Crystal & Case & Functional & Smallest bond length between O of the adsorbate and Ir of the surface [angstrom] & O-H bond length of the adsorbed species [angstrom] \\
\hline
OH adsorbed on Ir(111) precovered with 7.8 CO per nm² & 1.03 nm² cell & rev-vdW-DF2 & 2.00 & 0.97 \\